Calculated properties

Q: What does r2SCAN+rVV10//rev-vdW-DF2 give for MoF₆* + SiI₃* → MoF₅* + SiFI₃* on Mo/Si-terminated t-MoSi₂(110) (remark: the same calculation in rev-vdW-DF2 missed its lab check; the path may rise further; only an estimate, as no saddle converged)?
A: The ΔE‡ from the separately adsorbed reactants is 0.63 eV.

Task: estimate the RPBE//rev-vdW-DF2 result for the surface step NH$_{3}$* + F* → NH$_{2}$* + HF* on the Al-terminated (110) surface of D0_23 ZrAl$_{3}$ (remark: a lower minimum lies just before the saddle).
Answer: ΔE‡ from the separately adsorbed reactants 1.54 eV

Task: estimate the r2SCAN+rVV10//rev-vdW-DF2 result for the reaction H2* + Cl* → HCl* + H* on Al-terminated Al3Ti(110) precovered with 11.4 Cl per nm² (1.4 nm² cell) (remark: the same calculation in rev-vdW-DF2 missed its lab check on clean surfaces' barriers; the surface itself rearranges; an adsorbed state may be short-lived; the layer rearranges into a lower form than its reference; the layer has a lower arrangement that the search missed; the barrier may be far too high, as the path may not begin at the reactant's lowest pose; the layer rearranges into a higher form than its reference, and a lower one may exist; may include a further rebuilding of the surface; a lower path, on which other bonds change too, may exist; a lower path may have been missed).
Answer: ΔE‡ from the separately adsorbed reactants 2.49 eV

Q: What does RPBE//rev-vdW-DF2 give for the reaction ZrBr$_{2}$* + H* → ZrBr* + HBr* on Si-terminated ZrSi$_{2}$(021) (axes c < a < b) (remark: only an estimate, as no saddle converged; the top lies below the separated reactants or products)?
A: The ΔE‡ from the separately adsorbed reactants is 1.88 eV.

Q: What does r2SCAN+rVV10//rev-vdW-DF2 give for c-[CCHCH(O)CHCH]* + O* → c-[CCCHCH(O)CH]* + OH* on Ir(100) (remark: the same calculation in rev-vdW-DF2 missed its lab check)?
A: The ΔE‡ from the separately adsorbed reactants is 1.23 eV.

Task: estimate the optB88-vdW//rev-vdW-DF2 result for the step in which adsorbed CHCCHCHCHCC and adsorbed O react to give adsorbed CCCHCHCHCC and adsorbed OH on Rh(100) (remark: the same calculation in rev-vdW-DF2 missed its lab check).
Answer: ΔE‡ from the separately adsorbed reactants 1.36 eV

Q: What does RPBE//rev-vdW-DF2 give for the surface step RuCl₄* + Si* → RuCl₃* + SiCl* on an Ru(0001) slab carrying 11.8 preadsorbed Si atoms per nm² (1.02 nm² surface supercell) (remark: it may split as it lands; the layer has a lower arrangement that the search missed; the barrier may be too high, as the path starts above the reactants' lowest state; the surface itself rearranges; a lower path, on which other bonds change too, may exist; only an estimate, as no saddle converged)?
A: The ΔE‡ from the separately adsorbed reactants is 1.45 eV.

Task: estimate the RPBE//rev-vdW-DF2 result for the reaction NiCl2* + Al* → AlCl* + NiCl* on Al-terminated Ni2Al3(10-11) (remark: the saddle is only one stage's, and another may be higher; DFT didn't follow the whole path).
Answer: ΔE‡ from the separately adsorbed reactants 0.84 eV

Task: estimate the optB88-vdW//rev-vdW-DF2 result for the reaction Mo(N(CH3)2)4* + O* → Mo(CH3NCH2)(N(CH3)2)3* + OH* on Mo(321) precovered with 10.8 O per nm² (A = 1.67 nm²) (remark: the same calculation in rev-vdW-DF2 missed its lab check on clean surfaces' barriers; the layer rearranges into a higher form than its reference, and a lower one may exist).
Answer: ΔE‡ from the separately adsorbed reactants 1.35 eV

Q: What does r2SCAN+rVV10//rev-vdW-DF2 give for the Pt(111) surface reaction step Zn(C$_{2}$H$_{5}$)(s) + PtF$_{6}$(s) → Zn(C$_{2}$H$_{5}$)F(s) + PtF$_{5}$(s), with (s) denoting an adsorbed surface species (remark: the same calculation in rev-vdW-DF2 missed its lab check; the path may rise further; a lower minimum lies just before the saddle; only an estimate, as no saddle converged; further bonds break past the saddle; the top lies below the separated reactants or products)?
A: The ΔE‡ from the separately adsorbed reactants is -0.64 eV.

Q: What does optB88-vdW//rev-vdW-DF2 give for the reaction SiI* + H* → HI* + Si* on Si-terminated TaSi2(10-12) precovered with 7.9 Si per nm² (1.53 nm² cell) (remark: the same calculation in rev-vdW-DF2 missed its lab check on clean surfaces' barriers; the surface itself rearranges; the top lies below the separated reactants or products)?
A: The ΔE‡ from the separately adsorbed reactants is 1.04 eV.

Task: estimate the RPBE//rev-vdW-DF2 result for the reaction NbF$_{5}$* + H* → NbF$_{4}$* + HF* on Si-terminated NbSi$_{2}$(10$\bar{1}$2) precovered with 9.8 H per nm² (A = 1.53 nm²) (remark: it may split as it lands; the surface itself rearranges; the layer rearranges into a higher form than its reference, and a lower one may exist; the barrier may be too low, as DFT didn't follow the whole path; DFT didn't follow the whole path).
Answer: ΔE‡ from the separately adsorbed reactants 2.15 eV

Q: What does rev-vdW-DF2 give for the reaction Ni(CH2CHCH2)(Cp)* + H* → Ni(CH2CHCH2)* + CpH* on Al-terminated NiAl(100) (remark: this method missed its lab check; only an estimate, as no saddle converged)?
A: The ΔE‡ from the separately adsorbed reactants is 0.90 eV.

Task: estimate the RPBE//rev-vdW-DF2 result for the surface step Co(Me-amd)* + O* → Co* + CH$_{3}$NC(CH$_{3}$)(O)NCH$_{3}$* on the Co(0001) surface (Me-amd: N,N'-dimethylacetamidinate).
Answer: ΔE‡ from the separately adsorbed reactants 2.01 eV

Q: What does rev-vdW-DF2 give for the reaction Ti(N(CH3)2)2Cl2* + Si* → Ti(N(CH3)2)2Cl* + SiCl* on Si/Ti-terminated C54-TiSi2(131) (axes a < b < c) (remark: this method missed its lab check; the saddle has no imaginary mode on a rigid slab; the barrier may be too low, as DFT didn't follow the whole path)?
A: The ΔE‡ from the separately adsorbed reactants is 1.31 eV.

Q: What does rev-vdW-DF2 give for the reaction H2O* + O* → 2 OH* on Al/Co-terminated CoAl(110) precovered with 6.6 AlCl per nm² (0.91 nm² cell) (remark: this method missed its lab check on clean surfaces' barriers; an adsorbed state may be short-lived)?
A: The ΔE‡ from the separately adsorbed reactants is 0.19 eV.

Q: What does r2SCAN+rVV10//rev-vdW-DF2 give for the reaction RhH(PF3)2* + H* → Rh(PF3)2* + H2* on Al/Rh-terminated RhAl(110) (remark: the same calculation in rev-vdW-DF2 missed its lab check; only an estimate, as no saddle converged)?
A: The ΔE‡ from the separately adsorbed reactants is 0.39 eV.

Task: estimate the RPBE//rev-vdW-DF2 result for the reaction NH3* + O* → NH2* + OH* on Si-terminated HfSi(210) (axes b < c < a).
Answer: ΔE‡ from the separately adsorbed reactants 1.45 eV

Task: estimate the optB88-vdW//rev-vdW-DF2 result for the surface step NH$_{3}$* + F* → NH$_{2}$* + HF* on the Al/Ru-terminated (110) face of RuAl (remark: the same calculation in rev-vdW-DF2 missed its lab check).
Answer: ΔE‡ from the separately adsorbed reactants 1.31 eV

Task: estimate the rev-vdW-DF2 result for the reaction NiCl2* + SiCl3* → NiCl* + SiCl4* on Ni/Si-terminated NiSi(010) (axes b < a < c) (remark: this method missed its lab check; the top lies below the separated reactants or products).
Answer: ΔE‡ from the separately adsorbed reactants 0.56 eV

Task: estimate the RPBE//rev-vdW-DF2 result for the reaction Ti(CH3)2Cp2* + H* → Ti(CH3)2(Cp)* + CpH* on N/Ti-terminated TiN(100) (remark: only an estimate, as no saddle converged).
Answer: ΔE‡ from the separately adsorbed reactants 2.48 eV

Task: estimate the optB88-vdW//rev-vdW-DF2 result for the reaction Rh(CH2CHCH2)(CO)2* + H* → Rh(CO)2* + CH3CHCH2* on Si-terminated MnP-type RhSi(011) (axes b < a < c) precovered with 12.6 H per nm² (A = 1.58 nm²) (remark: the same calculation in rev-vdW-DF2 missed its lab check on clean surfaces' barriers; the layer rearranges into a higher form than its reference, and a lower one may exist; the barrier may be too low, as DFT didn't follow the whole path; DFT didn't follow the whole path).
Answer: ΔE‡ from the separately adsorbed reactants 1.06 eV

Q: What does r2SCAN+rVV10//rev-vdW-DF2 give for NH$_{3}$_ads + Br_ads → NH$_{2}$_ads + HBr_ads on the ScSi(010) surface (axes c < a < b) terminated by both Sc and Si (remark: the same calculation in rev-vdW-DF2 missed its lab check; a lower minimum lies just before the saddle)?
A: The ΔE‡ from the separately adsorbed reactants is 2.70 eV.

Task: estimate the r2SCAN+rVV10//rev-vdW-DF2 result for the reaction Cu(dmap)* + H* → Cu* + Hdmap* on Al/Cu-terminated η2-CuAl(001) (axes b < c < a) (Hdmap: 1-dimethylamino-2-propanol, dmap: 1-dimethylamino-2-propoxide) (remark: the same calculation in rev-vdW-DF2 missed its lab check; the saddle is only one stage's, and another may be higher; DFT didn't follow the whole path).
Answer: ΔE‡ from the separately adsorbed reactants 2.18 eV

Q: What does r2SCAN+rVV10//rev-vdW-DF2 give for the H$_{2}$* + Cl* → HCl* + H* step on Co/Si-terminated CoSi(100) bearing a Cl precoverage of 8.5 atoms per nm² (A = 1.17 nm²) (remark: the same calculation in rev-vdW-DF2 missed its lab check on clean surfaces' barriers; the surface itself rearranges; the layer rearranges into a higher form than its reference, and a lower one may exist; the barrier may be too high, as the path starts above the reactants' lowest state; the slab's lower magnetic state isn't used)?
A: The ΔE‡ from the separately adsorbed reactants is 0.79 eV.

Q: What does RPBE//rev-vdW-DF2 give for the reaction CuI* + Al* → AlI* + Cu* on Al-terminated θ-CuAl2(001) precovered with 15.7 Al per nm² (A = 1.46 nm²) (remark: the surface itself rearranges; it may split as it lands; the barrier may be too low, as DFT didn't follow the whole path; DFT didn't follow the whole path)?
A: The ΔE‡ from the separately adsorbed reactants is 0.51 eV.

Q: What does r2SCAN+rVV10//rev-vdW-DF2 give for the reaction Co(Cp)* + H* → Co* + CpH* on Co/Si-terminated CoSi2(110) (remark: the same calculation in rev-vdW-DF2 missed its lab check; the saddle is only one stage's, and another may be higher; DFT didn't follow the whole path)?
A: The ΔE‡ from the separately adsorbed reactants is 1.08 eV.

Q: What does r2SCAN+rVV10//rev-vdW-DF2 give for the reaction SiH$_{4}$* + Cl* → SiH$_{3}$* + HCl* on Si-terminated Mo$_{3}$Si(110) precovered with 8.9 Cl per nm² (A = 1.35 nm²) (remark: the same calculation in rev-vdW-DF2 missed its lab check on clean surfaces' barriers; the layer rearranges into a higher form than its reference, and a lower one may exist)?
A: The ΔE‡ from the separately adsorbed reactants is 2.22 eV and the reverse activation barrier from the separately adsorbed products is 1.77 eV.

Q: What does optB88-vdW//rev-vdW-DF2 give for the surface step Hf(NH$_{2}$)Br* + H* → Hf(NH$_{2}$)* + HBr* on the Hf/N-terminated (100) face of HfN (remark: the same calculation in rev-vdW-DF2 missed its lab check; freeing the products takes more than this barrier; the path's real top is probably higher; probably too high; only an estimate, as no saddle converged; a reactant or product has no intact minimum)?
A: The ΔE‡ from the separately adsorbed reactants is 3.56 eV.

Q: What does RPBE//rev-vdW-DF2 give for ScI$_{3}$* + H* → ScI$_{2}$* + HI* on Al/Sc-terminated Al$_{3}$Sc(111) with 10.3 H·nm⁻² preadsorbed (A = 1.16 nm²) (remark: the path's real top is probably higher; only an estimate, as no saddle converged)?
A: The ΔE‡ from the separately adsorbed reactants is 2.12 eV.

Task: estimate the rev-vdW-DF2 result for the reaction CuCl* + Si(CH3)3* → Cu* + SiCl(CH3)3* on Cu(111) (remark: this method missed its lab check; the path's real top is probably higher; only an estimate, as no saddle converged).
Answer: ΔE‡ from the separately adsorbed reactants 1.59 eV

Q: What does r2SCAN+rVV10//rev-vdW-DF2 give for the reaction NH3* + I* → NH2* + HI* on Si-terminated Mo5Si3(110) (remark: the same calculation in rev-vdW-DF2 missed its lab check)?
A: The ΔE‡ from the separately adsorbed reactants is 2.02 eV.